formula & space group & system & theory & remark & result & lab value \\
\hline
Mg$_2$NbN$_3$ & C2/c, No. 15 & in the unit cell of Mg$_2$SbN$_3$ & r²SCAN & - & calculated E$_g$ 1.64 eV & - \\
PtZrVTe$_6$ & Cm, No. 8 & - & r²SCAN+rVV10 & - & net magnetic moment μ 0.18 Bohr magnetons per atom & - \\
CaAgBi & P4/nmm, No. 129 & - & HSE & - & density of states within about 0.2 eV of the Fermi energy 0.029 states/eV per atom & - \\
MgAuSb & P6$_3$/mmc, No. 194 & - & sX-LDA & - & density of states within about 0.2 eV of the Fermi energy 0.218 states/eV per atom & - \\
Ba$_3$Mg$_3$In$_2$Ga & P-62m, No. 189 & - & PET-OMAD-S (machine-learned potential) & - & bulk modulus K 26 GPa & - \\
TiAu4 & Pnma & -0.75% biaxial strain in the (001) plane & GGA-PBEsol & - & calculated E$_g$ 0.00 eV & - \\
SnO & Pca2$_1$, No. 29 & ε_[100] = +3%, uniaxial & HSE & - & calculated minimum vertical band gap 2.440 eV; hole eff. mass (directional harmonic avg.) 0.763 m0; optical transition energy (median) 5.036 eV & unstrained SnO (P4/nmm): smallest direct gap = 2.5 eV \\
Cu10AlIn & P-62m & -1% biaxial strain in the (0001) plane & optB88-vdW & - & density of states within about 0.4 eV of the Fermi energy 0.274 states/eV per atom & - \\
C$_{26}$H$_{10}$F$_4$S$_4$ & P2$_1$/c, No. 14 & pressurized to 1.5 GPa & RS-DDH & - & calculated E$_g$ 3.19 eV & - \\
ordered MgSn$_{0.5}$Si$_{0.5}$As$_2$ & I-4, No. 82 & -1% equibiaxial strain in (100) & GLLB-SC & doubtful & electron effective mass 0.16 m0 & - \\
RbCrTeO$_6$ & P312, No. 149 & pressurized to 5 GPa & DFT-LDA & - & largest local spin magnetic moment μ$_{spin}$ 0.912 μB & - \\
C$_2$H$_6$Cd & P2$_1$/c, No. 14 & pressurized to 6 GPa & r²SCAN+D3(BJ) & - & lowest optical phonon frequency at Γ (imaginary shown as negative) 39.85 cm^-1 & - \\
HgMoIr$_2$ & P4/mmm, No. 123 & - & TM & - & cell volume per atom 15.8 Å³/atom & - \\
Mg2GdAu & I4/mmm & - & GGA-PBEsol & - & net magnetic moment μ 0.00 Bohr magnetons per atom & - \\
MnFeHfSn$_2$ & I-4m2, No. 119 & - & PET-OMat-S (machine-learned potential) & - & ΔE$_f$ 0.15 eV/atom & - \\
CaPbSn$_2$O$_6$ & Fm-3m, No. 225 & - & SevenNet-l3i5 (machine-learned potential) & - & ΔE$_f$ -1.70 eV/atom & - \\
PdPbS$_4$ & P2/m, No. 10 & - & rev-vdW-DF2 & - & calculated density 6.227 g/cm³; mean nearest-neighbour distance 2.484 angstrom; a 4.705 angstrom; lattice constant b 3.776 angstrom; cell parameter along the c axis 6.634 angstrom; β (conventional cell) 90.82 ° & - \\
FeNi3 & I4/mmm & - & HSE & doubtful: it includes the strain energy of another functional's geometry & ΔE$_f$ -0.17 eV/atom & - \\
Zn$_3$Al$_2$S$_5$Se & R3, No. 146 & - & r²SCAN & - & ΔE$_f$ -1.08 eV/atom & - \\
ordered Sn$_2$HgS$_{1.5}$Te$_{1.5}$ & Pm, No. 6 & pressurized to 4 GPa & HSEsol & - & calculated E$_g$ 0.70 eV & - \\
Ni$_4$In$_3$Sn$_3$ & P2/c, No. 13 & - & N12 & doubtful: it includes the strain energy of another functional's geometry & ΔE$_f$ -0.24 eV/atom & - \\
Ta3VMn4Co8 & Pm-3m & +1.5% biaxial strain in the (111) plane, other dimensions held & r²SCAN & - & net magnetic moment μ 1.50 Bohr magnetons per atom & - \\
In$_4$Se$_3$ & Pnnm, No. 58 & - & HSE & - & calculated minimum vertical band gap 0.745 eV & band gap = 0.64 eV (orthorhombic, direct) \\
ScOs$_2$Ge$_2$ & I4/mmm, No. 139 & - & GGA-PBEsol & - & bulk modulus K 173 GPa & - \\
B2 CoSi & - & -3% equibiaxial strain in (001) & DFT-LDA & - & net magnetic moment μ 0.17 Bohr magnetons per atom & - \\
AuPb & P6$_3$/mmc, No. 194 & - & WC & - & cell volume per atom 24.9 Å³/atom & - \\
Fe$_4$CoBi$_4$ & I4/m, No. 87 & - & GGA-PBEsol & - & cell volume per atom 19.3 Å³/atom & - \\
GdCu$_2$ & Imma, No. 74 & +3% equibiaxial strain in (001) & HSE & - & calculated E$_g$ 0.00 eV & - \\
La2Ag3Au & Pmm2 & - & AM05 & - & density of states within about 0.2 eV of the Fermi energy 0.825 states/eV per atom & - \\
Np$_2$Rh$_2$Al & P4/mbm, No. 127 & - & HSE & - & calculated E$_g$ 0.00 eV & - \\
ordered NaTa$_{0.5}$Nb$_{0.5}$O$_3$ & Imm2, No. 44 & - & HSE & - & calculated density 5.628 g/cm³; mean nearest-neighbour distance 2.029 angstrom; a 5.576 angstrom; lattice constant b 7.837 angstrom; cell parameter along the c axis 5.615 angstrom; mean distance d$_{avg}$ of the 12 nearest atoms from the Na site 2.797 angstrom & - \\
ordered LaAs$_{0.8}$Sb$_{0.2}$ & I4/mmm, No. 139 & +0.75% equibiaxial strain in (001) & HSE & - & calculated E$_g$ 0.00 eV & - \\